(101) surface of α-cristobalite SiO₂ with 4.9 Q³ silanols per nm², reaction O-SiH2(SiH3)* + H2O → O-SiH2(OH)* + SiH4 (co-reactant's ligand exchange; following O-H* + Si3H8 → O-SiH2(SiH3)* + SiH4; the grafted Si is bonded to one O of the surface), simulation box cross-sectional area: 1.63 nm2
functional: r2SCAN+rVV10
remark: this method missed its lab check on barriers
activation energy Ea measured from the adsorbed state: 1.50 eV
energy of the transition state with respect to the infinitely separated reactants: 0.77 eV
reverse barrier from the adsorbed products: 2.46 eV

Zn₂SnO₄ (P₄₁₂₂) with 25% of the Sn sites occupied by Ce (3.1×10²¹ cm⁻³), periodically doped with neutral impurities, r2SCAN cell parameters from before doping, excluding SOC
functional: LAK on r2SCAN geometries
remark: not checked against measurements
host-band free-carrier count per dopant: 0.00

3C-SiC, Niᵢ, net charge +1, 1 unpaired e⁻, 1E20 defects/cc, free-carrier scattering omitted
functional: HSE06 (partly with r2SCAN force constants) + T-matrix and Boltzmann transport
remark: the same calculation in r2SCAN missed its lab check on dopants that give free carriers; the defect's scattering is probably a little low; leaves out scattering by the defect's spin or reorientation; may not be converged in the phonon mesh
lattice thermal conductivity (T = 300 K, boundary mean free path Λb = 20 nm): 30.7 W/(m K)
lattice thermal conductivity (T = 300 K, boundary mean free path Λb = 100 nm): 67.0 W/(m K)
lattice thermal conductivity (T = 300 K, boundary mean free path Λb = 1000 nm): 107 W/(m K)

clean (1̄11) surface of HfO₂ in the monoclinic phase, band of the symmetric N-C stretch of CH3 bonded to N (mixed with the Si-O stretch of O bonded to two Hf and Si; the higher in wavenumber of 2 such; one mode per cell) at the reacting site after the step SiMe2(NMe2)2 → SiMe2(NMe2)* + NMe2*, computational cell 1.3 nm² in area
functional: rev-vdW-DF2
remark: such values missed their lab check in r2SCAN+rVV10; the product may have lower forms
harm. freq.: 955 cm^-1

hydroxylated (0001) surface of α-Al₂O₃ with a bridging OH density of 15.3 nm⁻², Cl atom (bonded to Al; accepting an H bond from O; Cl-Al 2.15 Å; one of 2 alike) of intact adsorbed Al2Cl6, coverage 0.73 × 10¹⁴ cm⁻²
functional: r2SCAN ΔSCF on r2SCAN+rVV10 geometries
remark: its lab check passed, but had no case like this; partly dissociated, with a bond stretched by over 18%
EB(Cl 2p3/2) (adsorbate-free surface E_vac = 0, calibrated to one experimental line): 202.75 eV

amorphous Ga-Zn oxide (Ga:Zn = 1:2), Zn atom (bonded to 3 O; to 4 O without the defect; 3.00 Å from the defect) at interstitial H (charge -1; as a hydroxyl; nearest metals Zn at 2.4 Å, Ga at 2.6 Å, Zn at 2.6 Å, Ga at 2.6 Å and Zn at 3.0 Å)
functional: r²SCAN
remark: such values missed their lab check; a learned potential made the glass; metals trap two of the electrons, and in HSE06 such forms are almost never as stable as charge +1
C_Q(⁶⁷Zn): -19.9 MHz
ηQ: 0.62

amorphous indium zinc oxide with an atomic In:Zn ratio of 1:5, O atom (neighbours Zn at 1.97 Å (which has 4 O), Zn at 1.98 Å (4 O), Zn at 2.09 Å (4 O), In at 2.10 Å (6 O)), pristine structure from quench run 6, 1 eV line broadening, absolute energy scale set by the measured peak of ZnO
functional: LAK with a full core hole on r2SCAN geometries
remark: such values missed their lab check; a learned potential made the glass
onset energy of the oxygen K-edge NEXAFS spectrum at the 0.25 Mb level: 532.12 eV
intensity-weighted mean energy of the O K-edge absorption (528–548 eV): 538.65 eV
X-ray absorption peak energy Ep (O K edge, 1st of 4 peaks): 533.7 eV
O K-edge XAS peak position (peak 2 of 4): 537.9 eV
O K-edge XANES peak position (peak 3 of 4): 543.5 eV
4th peak energy in O K-XANES (of 4 peaks): 547.2 eV

bond-breaking step H₂O₂* → OOH* + hydrogen adatom on rhodium (111) with a preadsorbed CO density of 9.9 nm⁻², slab area 1.01 × 10⁻¹⁴ cm² per cell
functional: RPBE//rev-vdW-DF2
remark: not checked against measurements; an adsorbed state may be short-lived
reaction energy at infinite separation of the adsorbed species: 0.50 eV

InGaZnO₄ with an amorphous structure, O atom (bonded to 3 In and 1 Zn; 3.35 Å from the defect) at an O vacancy (charge +2; the missing O was bonded to 2 In and 2 Ga; nearest metals In at 2.2 Å, Ga at 2.3 Å, Ga at 2.4 Å, In at 2.7 Å and Ga at 3.3 Å)
functional: r²SCAN
remark: not checked against measurements; a learned potential made the glass; without the cell's charged background, about 0.2 eV higher per unit of positive charge; with the core hole its sign may differ
initial-state O 1s core-level shift (CLS) from the mean O binding energy in the defect-free film: 0.06 eV
O 1s binding energy shift in the initial-state approximation, relative to the same atom without the defect: 0.09 eV

slab of Ge(110) whose top-layer atoms are each capped with one F, etch step (*Ge)(*GeF)2GeF + H2O(g) → (*Ge)(*GeF)GeF(OH) + *GeHF (H2O breaking the Ge-Ge chain bond), simulation box with 1.36 nm² in-plane area
functional: r2SCAN+rVV10
remark: this method missed its lab check on barriers
Ea (from the adsorbed state): 1.65 eV
ETS (relative to separated reactants): 1.03 eV
reverse barrier: 0.73 eV

cubic ZnS, P_S, spin magnetic moments of 0 and 1 μB in charge states +1 and 0, respectively
functional: HSE06
remark: one vibration describes it poorly; from an extrapolated curve; such values missed their lab check
SHR in charge state +1, from the geometry of charge state 0: 25

amorphous InGaZnO_x (In/Ga/Zn molar ratio 2/1/3), In atom (bonded to 5 O and 1 H; to 6 O without the defect; 2.36 Å from the defect) at an O vacancy holding two H (charge +2; as one H on metal and a hydroxyl; the missing O was bonded to 3 In and 1 Zn; nearest metals In at 2.0 Å, Zn at 2.3 Å, In at 2.4 Å, In at 2.8 Å and Zn at 2.8 Å)
functional: r²SCAN
remark: such values missed their lab check, which had only other elements; a learned potential made the glass
QCC C_Q for In-115: 157 MHz
ηQ: 0.77